First-principles data

single hydrogen atom at an oxygen vacancy site in amorphous In-Ga-Zn oxide, cation ratio In:Ga:Zn = 1:1:2, total charge +1, r(H–Zn) = 1.65 Å, r(H–In) = 1.90 Å, r(H···O) = 2.77 Å to the nearest O; r2SCAN (remark: a learned potential made the glass; this method's wavenumbers just missed their lab check); maximum harmonic vibrational wavenumber of H: 1566 cm-1; net charge on H by Bader partitioning: -0.44 e
o-Hf0.75Zr0.25O2 (Pca2₁, polar) with 1.56% of O sites vacant and uncompensated, at zero stress, one Hf24Zr8O63 SQS realization, spatially uniform switching, roles of polar and spacer layers exchanged; PBEsol (remark: not checked against measurements); energy of the switched state referenced to the as-built state, dopants staying on the same sites: 7.5 meV per formula unit; Ps along c (ΔP/2): 54.8 μC/cm2